CH3C(O)2CHC(CH3)O* + O* → CH3C(O)2CHC(CH2)O* + OH* on Rh(100) / rev-vdW-DF2 (remark: a lower path, on which other bonds change too, may exist) / C-H distance in the transition state (breaking bond) 1.36 Å / H-O distance in the transition state (forming bond) 1.38 Å / magnitude of the transition state's imaginary frequency (rigid slab) 1469 cm-1 / net Bader charge on the adsorbate in the transition state -1.91 e / zero-point correction to the forward barrier -0.12 eV
the reaction Mo(CH2CHCHCH2)3* → Mo(CH2CHCHCH2)2(CH2CHCHCH)* + H* on Mo(110) precovered with 9.1 NH per nm², 1.75 nm² cell / rev-vdW-DF2 (remark: the layer has a lower arrangement that the search missed; the barrier may be too low, as DFT didn't follow the whole path) / C-H distance in the transition state (breaking bond) 1.61 Å / magnitude of the transition state's imaginary frequency (rigid slab) 830 cm-1 / net Bader charge on the adsorbate in the transition state -1.41 e / zero-point correction to the forward barrier -0.18 eV
reaction Ru(CH2CHCH2)2(cod)* + O* → Ru(CH2CHCH2)(CH2CHCH)(cod)* + OH* on Ru(0001) precovered with 7.5 O per nm², 1.59 nm² cell, cod: 1,5-cyclooctadiene / rev-vdW-DF2 / C-H distance in the transition state (breaking bond) 1.45 Å / H-O distance in the transition state (forming bond) 1.22 Å / magnitude of the transition state's imaginary frequency (rigid slab) 1385 cm-1 / net Bader charge on the adsorbate in the transition state -0.34 e / zero-point correction to the forward barrier -0.14 eV
reaction Cu(dmap)2* → Cu(CH3N(CH2)CH2CH(CH3)O)(dmap)* + H* on Al/Cu-terminated θ-CuAl2(101), dmap: 1-dimethylamino-2-propoxide / rev-vdW-DF2 (remark: it probably has a faster way to split) / C-H distance in the transition state (breaking bond) 1.60 Å / magnitude of the transition state's imaginary frequency (rigid slab) 905 cm-1 / net Bader charge on the adsorbate in the transition state -1.99 e / zero-point correction to the forward barrier -0.20 eV
reaction Ir(EtCp)(chd)* + O* → Ir(cyclo[CH2CHCHCHCHCH])(EtCp)* + OH* on Ir(111) precovered with 5.0 O per nm², 1.61 nm² cell, chd: 1,3-cyclohexadiene / rev-vdW-DF2 / C-H distance in the transition state (breaking bond) 1.36 Å / H-O distance in the transition state (forming bond) 1.22 Å / magnitude of the transition state's imaginary frequency (rigid slab) 1156 cm-1 / net Bader charge on the adsorbate in the transition state -0.02 e / zero-point correction to the forward barrier -0.17 eV
the reaction Ti(C6H6)2* → Ti(cyclo[CCHCHCHCHCH])(C6H6)* + H* on Si/Ti-terminated C54-TiSi2(131) (axes a < b < c) / rev-vdW-DF2 (remark: the barrier may be too low, as DFT didn't follow the whole path) / C-H distance in the transition state (breaking bond) 1.69 Å / magnitude of the transition state's imaginary frequency (rigid slab) 494 cm-1 / net Bader charge on the adsorbate in the transition state -0.55 e / zero-point correction to the forward barrier -0.15 eV
reaction Co(EtCp)2* → Co(cyclo[C(CHCH3)CHCHCHCH])(EtCp)* + H* on Si-terminated CoSi2(111) precovered with 16.1 Si per nm², 1.49 nm² surface supercell / rev-vdW-DF2 / C-H distance in the transition state (breaking bond) 1.93 Å / magnitude of the transition state's imaginary frequency (rigid slab) 176 cm-1 / net Bader charge on the adsorbate in the transition state -0.73 e / zero-point correction to the forward barrier -0.20 eV
the reaction Ni(CH2CHCH2)(Cp)* → Ni(cyclo[CCHCHCHCH])(CH2CHCH2)* + H* on Al/Ni-terminated NiAl(110) precovered with 3.0 (Cp) per nm², 1.64 nm² cell / rev-vdW-DF2 / C-H distance in the transition state (breaking bond) 1.58 Å / magnitude of the transition state's imaginary frequency (rigid slab) 1007 cm-1 / net Bader charge on the adsorbate in the transition state -0.36 e / zero-point correction to the forward barrier -0.17 eV
reaction dmap* → CH3N(CH3)CH2C(CH3)O* + H* on Ni-terminated δ-Ni2Si(100) (axes b < a < c) precovered with 15.3 Si per nm², 1.05 nm² cell, dmap: 1-dimethylamino-2-propoxide / rev-vdW-DF2 (remark: a structure isn't fully relaxed) / C-H distance in the transition state (breaking bond) 1.95 Å / magnitude of the transition state's imaginary frequency (rigid slab) 454 cm-1 / net Bader charge on the adsorbate in the transition state -1.28 e / zero-point correction to the forward barrier -0.24 eV
the reaction Zr(CH3CH(CH2)CH3)I3* → Zr(CH3C(CH2)CH3)I3* + H* on Al-terminated D023-ZrAl3(110) / rev-vdW-DF2 (remark: the barrier may be too low, as DFT didn't follow the whole path) / C-H distance in the transition state (breaking bond) 1.53 Å / magnitude of the transition state's imaginary frequency (rigid slab) 564 cm-1 / net Bader charge on the adsorbate in the transition state -1.14 e / zero-point correction to the forward barrier -0.14 eV